Simulation summary

ordered Ga0.5Al0.5As0.5P0.25Sb0.25 (No. 3) / SevenNet-l3i5 (machine-learned potential) / energy of formation -0.36 eV per atom
ordered Cd0.5Hg0.5S0.25Se0.25Te0.5 (No. 38) / PET-OMAD-S (machine-learned potential) / energy of formation -0.30 eV per atom
VSn3 (No. 139) / HSE06 hybrid DFT / energy of formation 0.14 eV per atom
NbWV4 (No. 216) / HSE06 hybrid DFT / energy of formation -0.14 eV per atom
LiPbIrH6 (No. 216) / DFT-LDA / energy of formation -0.27 eV per atom
Cs2RbBi3Te2SSe3 (No. 1) / DFT (PBEsol) / energy of formation -0.71 eV per atom
MgY2Al7 (No. 115) / PET-OMat-S (machine-learned potential) / energy of formation -0.25 eV per atom
ScCu2YO4 (P-3m1) / DFT (PBEsol) / energy of formation -2.38 eV per atom
V2Fe (No. 70) / TM (remark: doubtful: it includes the strain energy of another functional's geometry) / energy of formation 0.02 eV per atom
In4Al2PSb5 (No. 156) / DFT (PBEsol) / energy of formation -0.08 eV per atom
YGaAl2N4 (Pmm2) / HSE06 hybrid DFT / energy of formation -1.13 eV per atom
Ni2Sn3 (P-3m1) / MACE-MPA-0 (machine-learned potential) / energy of formation -0.08 eV per atom
TiCu5 (No. 216) / r2SCAN meta-GGA / energy of formation -0.02 eV per atom
ZrPtSSe3 (P3m1) / DFT-LDA / energy of formation -0.96 eV per atom
SnPbSi2O8 (No. 12) / r2SCAN meta-GGA / energy of formation -2.00 eV per atom
La2PtNiB2N2 (No. 115) / SevenNet-0 (machine-learned potential) / energy of formation -1.08 eV per atom